r²SCAN gives the (11-20) facet of ordered CaSe<sub>0.5</sub>Te<sub>0.5</sub> (space group R3m) (4.7 Å film) a calculated E<sub>g</sub>^dir of 3.050 eV.
PW91 predicts that Mo<sub>5</sub>Ta (space group Cmmm) has a calculated band-gap energy of 0.00 eV.
r²SCAN gives Bi substituting for Si in SiGe3C4 (space group P-43m) (1 in 4) (remark: doubtful: the moment doesn't fit the electron count, so bands are partly filled on this k-mesh) a net magnetic moment of the simulation cell (spin only) of 0.777 μB and a highest spin moment of any atom of 0.103 μB.
SevenNet-l3i5 (machine-learned potential) predicts that a neutral aluminum vacancy defect (4-fold site) in AlGaO<sub>3</sub> (space group P1) (30-atom cell, from the pure elements) has a ΔE<sub>f</sub> of 11.91 eV.
GGA-PBE gives In2GaAl3P3N3 (space group Cm) a cell volume per atom of 16.8 Å³/atom.
PET-MAD-S 1.6 (machine-learned potential) predicts that the (010) facet of AsIn<sub>3</sub>Sb<sub>2</sub> (space group Imm2) (20.3 Å film) has a surface energy γ of 0.45 J/m^2.
LDA predicts that a sheet of MnReS4 (space group P-1) (2 layers) (remark: doubtful) has an energy of cleavage of 0.31 J/m^2.
r²SCAN predicts that the (100) surface of GaAl4Sb5 (space group Imm2) (4.4 Å film) has a surface energy γ of 0.53 J/m^2.
PET-OMat-S (machine-learned potential) predicts that CuAu-I-type GaSb<sub>0.5</sub>As<sub>0.5</sub> has a K<sub>0</sub> of 51 GPa.
r²SCAN gives InN a unit-cell parameter a of 3.548 Å, a unit-cell parameter c of 5.722 Å, a calculated density of 6.861 g cm⁻³, a mean distance to the closest neighbouring atom of 2.161 Å and a minimum distance between any two atoms of 2.161 Å. As measured, it has a = 3.54, c = 5.71 Å (wurtzite) and a density of 6.88 g/cm³.
GGA-PBEsol predicts that the (110) facet of zincblende BP (space group F-43m) (4.8 Å film) has a surface energy γ of 2.22 J/m^2.
MACE-MPA-0 (machine-learned potential) gives Sc5N4P (space group I4/m) a cell volume per atom of 12.9 Å³/atom.
GGA-PBE gives the (11-20) facet of wurtzite BeO (8.1 Å film) (remark: doubtful: it includes the strain energy of another functional's geometry) a surface energy γ of 1.77 J/m^2.
GGA-PBE predicts that In<sub>3</sub>Sn (space group I4/mmm) has a calculated density of 6.942 g cm⁻³, a mean distance to the closest neighbouring atom of 3.392 Å, a unit-cell parameter a of 4.816 Å, a unit-cell parameter c of 9.553 Å, an average distance between In and its 12 nearest neighbours of 3.396 Å and an average distance between Sn and its 12 nearest neighbours of 3.396 Å.
SCC-DFTB (tight binding) predicts that a neutral lattice vacancy in Si (32-atom cell, from the pure elements) (remark: doubtful) has a ΔE<sub>f</sub> of 4.49 eV. In experiments on Si (Fd-3m), the vacancy formation energy is 3.6 eV (EPR).
LDA predicts that a neutral N vacancy (site 1 of 2) in beta-Nb2N (space group P-31m) (27-atom cell) has a DOS within ~0.4 eV of E<sub>F</sub> of 0.521 states/eV per atom.